Simulation summary

## Mg2Pb3GeSn2Se8 (space group C2/m)
PET-MAD-S 1.6 (machine-learned potential) results
average volume per atom: 26.1 Å³/atom

## SnGa3Co4 (space group R-3m)
DFT (LDA) results
total magnetic moment per atom: 0.17 μ_B/atom

## Hf2PdN (space group Cmcm), +3% uniaxial strain along [100], other dimensions held
MACE-MPA-0 (machine-learned potential) results
strain energy Es: 11.01 meV atom⁻¹
σ_uniaxial (tensile > 0): 7.626 GPa

## BP (space group P63/mmc), -0.75% biaxial strain in the (0001) plane
GFN1-xTB (tight binding) results
harmonic average of the effective mass of holes over crystal directions: 0.491 mₑ
strain energy Es: 3.262 meV atom⁻¹
direction-averaged in-plane stress σip (positive for tension): -4.196 GPa

## HgBa5 (space group C2/m)
DFT-HSE06 results
remark: without LO-TO splitting
highest optical phonon frequency at Γ: 83 cm-1

## PbB2HfO6 (space group R-3)
DFT-PBEsol results
harmonic average of the effective mass of holes over crystal directions: 1.606 mₑ
isotropic shear modulus μ (Hill approximation): 48.30 GPa
Hill Young's modulus EH: 127.2 GPa
C11: 259.5 GPa
C12: 91.31 GPa

## Ir4Co5Ni (space group P-6m2)
DFT (LDA) results
N(E) within ~0.2 eV of EF: 1.091 states/eV per atom
spin polarization around the Fermi energy: -22.33 %
largest on-site spin moment: 1.732 μ_B

## MoFeF6 (space group R-3), cell parameters taken from CuMoF6
DFT-r2SCAN results
computed energy band gap: 0.00 eV

## GdCo2Ge2 (space group I4/mmm), +3% shear strain between [001] and [100]
MACE-MPA-0 (machine-learned potential) results
strain energy Es: 3.640 meV atom⁻¹
shear stress: 2.404 GPa

## Al2SrS4 (space group I422), cell parameters taken from BaAl2S4
DFT-HSE06 results
computed energy band gap: 4.67 eV

## GaNaCs2Br6 (space group Fm-3m), cell parameters taken from Cs2NaInBr6
PET-MAD-S 1.6+D3(BJ) (machine-learned potential) results
isotropic shear modulus μ (Hill approximation): 9.51 GPa
Hill Young's modulus EH: 23.51 GPa
C11: 28.11 GPa
C12: 8.25 GPa
C44: 9.24 GPa
Poisson's ratio (Hill): 0.236

## RuIr7 (space group Fm-3m)
LDA (VWN) results
computed energy band gap: 0.00 eV

## AgNCO (space group Cm)
DFT-r2SCAN results
remark: doubtful: it includes the strain energy of another functional's geometry
formation energy: -0.28 eV/atom

## Y3GaO6 (space group Cmc21), +1.6% uniaxial strain along [100]
DFT-HSE06 results
CBM effective mass: 0.46 mₑ

## NbMo2VO8 (space group P2/m), (100) plane strained biaxially by +0.5%
DFT-PBEsol results
average volume per atom: 10.8 Å³/atom

## LaIrAs (space group I41md), -1.5% uniaxial strain along [100]
DFT-r2SCAN results
unit-cell edge length c: 15.02 angstrom
mass density: 10.19 g cm⁻³
average nearest-neighbor distance ⟨dNN⟩: 2.707 angstrom
minimum distance from La to its nearest neighbors: 3.200 angstrom
longest center-to-vertex distance in the La coordination polyhedron: 3.335 angstrom
mean transverse normal strain: 0.535 %